r²SCAN + SOC + Boltzmann transport with a constant mean free path predicts that titanium tin carbide MAX phase (crystal structure from r2SCAN) (remark: not checked against measurements) has a transverse orbital magnetoresistance Δρ/ρ (averaged over three axes, with field times mean free path at 100 T nm) of 1.6 %, a transverse orbital magnetoresistance Δρ/ρ (averaged over three axes, with field times mean free path at 1000 T nm) of 41 %, a longitudinal orbital magnetoresistance Δρ/ρ (averaged over three axes, with field times mean free path at 100 T nm) of 0.23 % and a longitudinal orbital magnetoresistance Δρ/ρ (averaged over three axes, with field times mean free path at 1000 T nm) of 5.4 %.
CCSD(T)//PBE0-D3(BJ) gives the gas-phase reaction SiH3N(C(CH3)(NCH(CH3)2))(CH(CH3)2) → SiHN(C(CH3)(NCH(CH3)2))(CH(CH3)2) + H2 (remark: the same calculation in ωB97M-V missed its lab check on main-group barriers) an activation enthalpy at 298 K (one step) of 233.1 kJ/mol.
PBEsol (partly with r²SCAN force constants) + T-matrix and Boltzmann transport predicts that Co_C in cubic carbon in Fd-3m (charge state +1, free-carrier scattering neglected) (remark: the same calculation in r2SCAN missed its lab check on dopants that give free carriers; from a small supercell, whose images affect the defect strongly) has a lattice thermal conductivity at 300 K (1e17 defects/cm³) of 2290 W/(m K), a lattice thermal conductivity at 300 K (1e18 defects/cm³) of 2160 W/(m K), a lattice thermal conductivity at 300 K (1e19 defects/cm³) of 1580 W/(m K) and a lattice thermal conductivity at 300 K (1e20 defects/cm³) of 630 W/(m K).
RPBE + defect scattering theory gives Mo vacancy in Mo5Si3 in I4/mcm (the 4b Mo site) (remark: not checked against measurements) a residual resistivity in the dilute limit (averaged over directions) of 41.2 μΩ cm per at.%.
r²SCAN+rVV10//rev-vdW-DF2 gives solid Ir(C6H8)(C5H4Me) (C6H8 has SMILES C1=CCCC=C1) (molecular crystal in the P21/c structure, primitive cell of 4 formula units) (remark: the same calculation in rev-vdW-DF2 missed its lab check on differences between like compounds; melting and decomposition are ignored) a log10 of the vapor pressure in Pa (25 °C) of -1.4, a log10 of the vapor pressure in Pa (75 °C) of 1.2, a log10 of the vapor pressure in Pa (125 °C) of 3.1 and a sublimation temperature at a vapor pressure of 1 Torr of 372 K.
hybrid DFT (HSE06) predicts that Si on C's site near the interface of SiO2 on the polar faces of 4H-SiC (3.0 Å into the 4H-SiC from interface 2, the C face, (000-1), of 4H-SiC against SiO2, at a site bonded to 4 Si, Fermi level at the VBM of 4H-SiC, against Si and graphite) (remark: one site in one model; not checked against measurements) has a formation energy (charge +1) of 2.89 eV, a formation energy (charge 0) of 3.21 eV, a formation energy (charge -1) of 6.80 eV and a formation energy (charge -2) of 9.81 eV.
RPBE + dilute-defect thermodynamics predicts that Au on Al's site in AuAl in P21/m (the 2e Al site whose nearest neighbor is Au at 2.61 Å, cell with β = 92°) (remark: not checked against measurements) has an effective formation energy at low temperature (stoichiometric crystal) of 1.02 eV.
PBEsol on r²SCAN+rVV10 geometries predicts that rutile-phase TiO2 ((101) film strained 50% of the way to the lattice of SnO2, space group P1, the ideal rutile cell's axes) (remark: this method missed its lab check; its symmetry isn't settled) has an optical permittivity along a of 6.93, an optical permittivity along b of 6.94 and an optical permittivity along c of 8.68.
RPBE on r²SCAN geometries gives Zr_Ru at the unstable stacking fault (USF) of the [001](110) slip system in cubic ruthenium aluminide in Pm-3m (remark: not checked against measurements; the reference site may not be converged; the straight path's top, though a path that relaxes sideways is lower) a segregation energy (on the site nearest the fault plane, negative if bound) of -0.527 eV.
DD-RSH-CAM gives P_Sn in alpha-tin monoxide (remark: this method missed its lab check) a highest stable charge of 1 e and a lowest stable charge of 0.00 e.
ωB97M-V//ωB97X-D3(BJ) predicts that the formation of RuH(CH2CHCHCH2)(SiH3)(CO)2 from Ru(CH2CHCHCH2)(CO)2 and SiH4 by gas-phase oxidative addition (remark: this method missed its lab check on activation energies; a far lower saddle may exist) has a transition-state enthalpy at 298 K (relative to the separated reactants, singlet path, step 2 of 2) of -79.3 kJ/mol.
PBE0-D3(BJ)//ωB97X-D3(BJ) predicts that the gas-phase ligand exchange Ta(CH3)3Cl2 + BH3 → TaH(CH3)2Cl2 + BH2CH3 (remark: not checked against measurements) has a reaction enthalpy at 298 K of -22.6 kJ/mol.
DFT (r2SCAN) gives Nb_Y in bixbyite yttrium oxide (8a site, CN = 6 (O), d_avg = 2.28 Å) (remark: the spin is unsure) a local moment on the Nb atom (charge -1, in its PAW sphere) of 1.97 μB.
transition-state theory on rev-vdW-DF2//r²SCAN+rVV10 predicts that the reaction NH3(g) → NH2* + H* (dissociative adsorption) at the two atoms of one dimer (bare Ge and bare Ge) on otherwise H-covered Si(001)-2×1 (2.36 nm² cell) (remark: r2SCAN+rVV10 missed its lab check on barriers) has a log10 of the rate constant of crossing the barrier in s⁻¹ (from the adsorbed state, 800 °C) of 7.1 and a log10 of the rate constant of crossing the barrier in s⁻¹ (from the adsorbed state, 1000 °C) of 7.9.
optB88-vdW//rev-vdW-DF2 gives the dissociation step *Ir(C2H5)F5 → *IrF5 + *C2H5 on the (110) facet of IrAl terminated by both Al and Ir (remark: this method puts whole depositions too far uphill) a reaction energy (each species adsorbed separately) of -1.16 eV.
r²SCAN on HSE06 geometries gives W_i in 4H-silicon carbide (4H polytype, charge +3, spin 1/2, about Cs symmetry, nucleus: C with 4 Si at 1.83 to 1.90 Å, 3.94 Å from the atom with the most spin, mean of 2 alike) a net spin on the atom (in its Voronoi cell) of 0.017 electrons.
HISS gives O vacancy with added Cl near the amorphous SiO2/amorphous InGaZnO4 interface (depth in a-SiO2 = 1.6 Å, relative to interface 1) (remark: one site in one model; includes a wider rearrangement of the stack; not checked against measurements) a binding energy (positive if bound) relative to a free Cl atom (Fermi level at the VBM of amorphous InGaZnO4) of 0.43 eV, a binding energy (positive if bound) relative to a free Cl atom (Fermi level at mid-gap of amorphous InGaZnO4) of 2.21 eV and a binding energy (positive if bound) relative to a free Cl atom (Fermi level at the CBM of amorphous InGaZnO4) of 3.98 eV.
PBEsol + Boltzmann transport with a constant mean free path gives monoclinic SrIn4 in C2/m (r2SCAN-relaxed structure, b < c < a) (remark: the same calculation in r2SCAN missed its lab check; the mean Hall coefficient's sign depends on the scattering that is assumed; so anisotropic that a polycrystal's value can lie far from the mean) an ordinary weak-field Hall coefficient at 295 K (negative if electron-like) (averaged over directions) of -1.34 ×10⁻¹⁰ m³/C.
r²SCAN + Boltzmann transport with a constant mean free path gives orthorhombic CaIrIn4 in Pmma (r2SCAN-relaxed structure, b < c < a) (remark: this method missed its lab check) an apparent carrier density from the size of the mean Hall coefficient at 295 K of 0.937 ×10²² cm⁻³ and a Hall mobility at 295 K per nm of mean free path of 2.22 cm²/(V s).
transition-state theory on rev-vdW-DF2//r²SCAN+rVV10 gives the reaction [C6H4N3]* + HfCp(NMe2)3 → NMe2* + [C6H4N3]Hf(C5H5)(NMe2)2* (HfCp(NMe2)3 = (cyclopentadienyl)tris(dimethylamido)hafnium) at a full inhibitor layer of benzotriazole (bound by benzotriazole → C6H4N3* + ½ H2; 4.7 per nm²), less one molecule per cell, on bare Cu(111) slab (1.48 nm² supercell, gas pressure 10 Pa) (remark: not checked against measurements; a higher saddle may lie on the way; a surface atom is drawn up, over an unknown barrier; from a constrained structure, not a true saddle; with estimated vibrations) a log10 of the rate constant of the reaction from the adsorbed state in s⁻¹ (250 °C) of -10.0.
r²SCAN with HSE06 band edges gives interstitial Zn in alpha-Si3N4 in P31c (in the growth that favours it most, with chemical potentials relative to the elements of 0 eV for Zn) (remark: a lower state may be missing; the guest may have taken a host atom's site; an unsure finite-size correction; not checked against measurements) a formation energy with Fermi level at valence band top (charge -3) of 20.39 eV and a formation energy with Fermi level at valence band top (charge -4) of 26.20 eV.
rev-vdW-DF2 gives AlMe2Cl adsorbed on bare C54-TiSi2(001) (not dissociated, surface concentration 0.64E14 cm-2) (remark: the thin slab distorts; the surface is metastable, as it has a lower form; at best metastable, as a reacted form is lower in r2SCAN+rVV10) a shortest bond from adsorbate Cl to surface Ti of 2.52 Å.
binary-encounter-Bethe (BEB) theory on Hartree-Fock orbitals with an ωB97M-V threshold gives gaseous CBr3I (name: tribromoiodomethane) (remark: not checked against measurements) a total electron-impact ionization cross section at 10 eV of 0.164 Å², a total electron-impact ionization cross section at 12 eV of 1.29 Å², a total electron-impact ionization cross section at 15 eV of 4.31 Å², a total electron-impact ionization cross section at 20 eV of 8.95 Å², a total electron-impact ionization cross section at 30 eV of 14.4 Å² and a total electron-impact ionization cross section at 50 eV of 18.1 Å².
r²SCAN on r²SCAN+rVV10 geometries predicts that a substrate-free ZrO2 film 8 cation layers thick, cut parallel to the (110) plane of the tetragonal P42/nmc crystal (top and bottom surfaces each with 2 H2O added per 26 Å², Miller indices of the 3.6 × 3.6 × 5.2 Å cell) (remark: not checked against measurements; sensitive to the arrangement of H) has a magnitude of the difference between its faces' vacuum levels of 0.00 eV.